DFT results

wurtzite gallium(III) nitride, Cd_Ga, charge 0, spin 1/2, about Cs symmetry, nucleus: Ga with 4 N at 1.94 to 1.95 Å, 1.95 Å from the atom with the most spin; DD-PBE0 on HSE06 geometries; quadrupole coupling eQVzz/h of ⁶⁹Ga 12.0 MHz; net spin on the atom (in its Voronoi cell) -0.004 electrons
β-gallia, Al_Ga–Mg_Ga complex, charge +1, spin 1, on the Ga site with 6 O at a mean 2.00 Å and the Ga site with 6 O at a mean 2.00 Å, about C1 symmetry, nucleus: Ga with 6 O at 1.93 to 2.11 Å, 2.11 Å from the atom with the most spin; HSE06; quadrupole coupling eQVzz/h of ⁶⁹Ga 20.5 MHz; field-gradient asymmetry η 0.19; net spin on the atom (in its Voronoi cell) -0.006 electrons; net s spin on the atom (in its PAW sphere) -0.002 electrons; net p spin on the atom (in its PAW sphere) -0.005 electrons; net d spin on the atom (in its PAW sphere) -0.001 electrons